Computed values

* low-density amorphous InGaZnO₄ (5.53 g/cm³), Zn atom (bonded to 4 O; 3.03 Å from the defect) at interstitial H (charge +1; as a hydroxyl; nearest metals Zn at 2.5 Å, Ga at 2.5 Å, Zn at 2.5 Å, Ga at 2.7 Å and Zn at 3.0 Å): DFT (r2SCAN) (remark: such values missed their lab check; a learned potential made the glass) ⁶⁷Zn C_Q 19.9 MHz, asymmetry ηQ of the quadrupole coupling tensor 0.27